Computed values

crystal  space group  system  theory  remark  result
PdCuSn2  P-3m1  -  r²SCAN  -  energy of formation -0.25 eV/atom
BeZnGe2As4  I-4  -  PET-MAD-S 1.6 (machine-learned potential)  -  energy of formation -0.23 eV/atom
Ti2Pd3Au4  C2/m  -  r²SCAN  -  density of states within about 0.4 eV of the Fermi level 0.484 states/eV per atom
NaLi7  Im-3m  -  HSE06  -  density of states within about 0.4 eV of the Fermi level 0.374 states/eV per atom; energy of mixing from Na and Li in the Im-3m structure 25.85 meV/atom
TiGe  -  (001) film, about 9 Å thick, with Si for the outermost Ti  GGA-PBEsol  -  density of states within about 0.2 eV of the Fermi level 0.535 states/eV per atom
Pb2FeNbO6  Amm2  neutral vacancy on the lead sublattice (V_{Pb}), calculated in a cell of 30 atoms  r²SCAN  not the ground state  density of states within about 0.4 eV of the Fermi level 0.081 states/eV per atom; spin polarisation near the Fermi level 65.47 %; net spin moment of the cell 13 μB; largest spin moment on one atom 3.740 μB
rocksaline MgMoN2  -  substitutional arsenic on the magnesium site (As_{Mg}), 1 in every 8 substituted  TM  -  substitution energy 6.13 eV
Zn3S2Te  P63mc  (10-10) surface, 10.3 Å film  HSE03+SOC  -  computed band gap 1.09 eV
Ca3ReO6  P2_1/c  -  GGA-PBEsol  -  density of states within about 0.4 eV of the Fermi level 0.432 states/eV per atom; spin polarisation near the Fermi level 52.93 %; largest spin moment on one atom 0.499 μB
Ti4Fe3Ni  Pmmm  substitutional tantalum on the titanium site (Ta_{Ti}) (next to 8 Fe), 1 in every 16 substituted  HSE06  -  substitution energy 0.65 eV
hexagonal La2O3  P-3m1  (10-11) face, 8.9 Å thick  PBEsol+D3  -  ionization energy 2.07 eV
Y3CuAg2Al3  P-62m  -  vdW-DF3-opt1  doubtful: it includes the strain energy of another functional's geometry  energy of mixing from YAgAl and YCuAl in the P-62m structure -13.59 meV/atom
InSiTe3  P-31m  -  HSE06+D3(BJ)  -  computed widest gap near the Fermi level 0.779 eV; computed gap between filled and empty levels 0.779 eV
alpha-PbCl2  -  (001) face, 10.0 Å thick  GGA-PBEsol  -  surface energy 0.31 J/m2
wolframite-type GaTaO4  P2/c  -  GGA-PBEsol  -  bulk modulus 212 GPa
MoPd3  I4/mmm  -  LDA  -  density of states within about 0.4 eV of the Fermi level 0.803 states/eV per atom
K₂RbI₃  P-3m1  neutral Rb-on-K antisite, 24-atom supercell, elemental reference states  r2SCAN+D3(BJ)-ATM  -  defect formation energy -0.01 eV
SnGe3  R-3m  neutral germanium on the tin site (Ge_{Sn}), 32-atom host supercell, Ge-rich regime  r²SCAN  -  defect formation energy 0.15 eV
NbWS4  R3m  Se substituting for S (site 3 of 8), 1 in 24  rev-vdW-DF2  -  density of states within about 0.4 eV of the Fermi level 0.366 states/eV per atom
SrCaPd2CuGe3  P1  -  PET-OMat-S (machine-learned potential)  -  bulk modulus 66 GPa
Cu2AgAuGa4O8  C2/m  -  GGA-PBEsol  -  bulk modulus 165 GPa
AuCu2In4  P-1  -  r²SCAN  -  lattice constant a 4.277 Å; lattice constant b 5.371 Å; lattice constant c 6.807 Å; density 9.265 g/cm³; mean distance to the nearest neighbour 2.714 Å; mean distance from Cu to its 10 nearest neighbours 2.757 Å
MgBeGe2P4  C2  -  evGW@r2SCAN  -  onset of strong absorption (10 per μm) 2.879 eV; reflectance at 589 nm 28.45 %; refractive index at 589 nm 3.286; extinction coefficient at 589 nm 0.004; refractive index at 193 nm 2.011; extinction coefficient at 193 nm 2.775
CaPtP  P6_3/mmc  (11-20) face, 4.0 Å thick  r2SCAN+SOC  -  work function 3.98 eV